Simulation summary

Ba3Rh3In (space group Cmcm) / r²SCAN / indium electric field gradient (Vzz) 19.8 ×10²¹ V/m² / quadrupole asymmetry parameter for indium 0.70 / magnitude of CQ(In) 369 MHz / frequency of the uppermost In NQR line 59.0 MHz
hexagonal Ba2RhCuSb2 (space group P-6m2) / r²SCAN+rVV10 / copper electric field gradient (Vzz) 7.63 ×10²¹ V/m² / quadrupole asymmetry parameter for copper 0.00 / magnitude of CQ(Cu) 40.6 MHz / frequency of the uppermost Cu NQR line 20.3 MHz
hexagonal CaZr3N4 (space group P6_3/mmc) / r²SCAN / calcium electric field gradient (Vzz) -3.47 ×10²¹ V/m² / quadrupole asymmetry parameter for calcium 0.00 / magnitude of CQ(Ca) 3.42 MHz / frequency of the uppermost Ca NQR line 0.733 MHz
hexagonal CoRh3 (space group P-6m2) / r²SCAN / cobalt electric field gradient (Vzz) -0.85 ×10²¹ V/m² / quadrupole asymmetry parameter for cobalt 0.00 / magnitude of CQ(Co) 8.61 MHz / frequency of the uppermost Co NQR line 1.85 MHz
monoclinic La3Al2Si4 (space group C2/m) / r²SCAN / aluminum electric field gradient (Vzz) -0.40 ×10²¹ V/m² / quadrupole asymmetry parameter for aluminum 0.30 / magnitude of CQ(Al) 1.44 MHz / frequency of the uppermost Al NQR line 0.423 MHz
NH4V(NH3)O(PO4) (space group P21) / r²SCAN+U+rVV10 / vanadium electric field gradient (Vzz) 7.56 ×10²¹ V/m² / quadrupole asymmetry parameter for vanadium 0.06 / magnitude of CQ(V) 9.51 MHz / frequency of the uppermost V NQR line 2.04 MHz / phosphorus electric field gradient (Vzz) 2.36 ×10²¹ V/m² / quadrupole asymmetry parameter for phosphorus 0.96
SrPd3Ge2 (space group Imma) / r²SCAN / strontium electric field gradient (Vzz) 7.34 ×10²¹ V/m² / quadrupole asymmetry parameter for strontium 0.20 / magnitude of CQ(Sr) 54.1 MHz / frequency of the uppermost Sr NQR line 8.99 MHz / germanium electric field gradient (Vzz) 6.95 ×10²¹ V/m² / quadrupole asymmetry parameter for germanium 0.39
orthorhombic Ca3Mg2Ga (space group Cmmm) / r²SCAN / gallium electric field gradient (Vzz) 0.87 ×10²¹ V/m² / quadrupole asymmetry parameter for gallium 0.82 / magnitude of CQ(Ga) 3.58 MHz / frequency of the uppermost Ga NQR line 1.98 MHz
monoclinic Sc2HfTe4 (space group C2/m) / r²SCAN+rVV10 / scandium electric field gradient (Vzz) -2.44 ×10²¹ V/m² / quadrupole asymmetry parameter for scandium 0.01 / magnitude of CQ(Sc) 13.0 MHz / frequency of the uppermost Sc NQR line 2.79 MHz / hafnium electric field gradient (Vzz) -18.5 ×10²¹ V/m² / quadrupole asymmetry parameter for hafnium 0.83
trigonal CaLa2As3 (space group P-3m1) / r²SCAN+rVV10 / calcium electric field gradient (Vzz) -0.11 ×10²¹ V/m² / quadrupole asymmetry parameter for calcium 0.00 / magnitude of CQ(Ca) 0.108 MHz / frequency of the uppermost Ca NQR line 0.023 MHz / lanthanum electric field gradient (Vzz) 1.88 ×10²¹ V/m² / quadrupole asymmetry parameter for lanthanum 0.00
tetragonal CrSnSeF2 (space group P4/mmm) / r²SCAN / chromium electric field gradient (Vzz) -3.86 ×10²¹ V/m² / quadrupole asymmetry parameter for chromium 0.00 / magnitude of CQ(Cr) 14.0 MHz / frequency of the uppermost Cr NQR line 6.99 MHz / tin electric field gradient (Vzz) 21.7 ×10²¹ V/m² / quadrupole asymmetry parameter for tin 0.00
rhombohedral Y3ScRu8 (space group R3m) / r²SCAN / scandium electric field gradient (Vzz) -0.04 ×10²¹ V/m² / quadrupole asymmetry parameter for scandium 0.00 / magnitude of CQ(Sc) 0.227 MHz / frequency of the uppermost Sc NQR line 0.049 MHz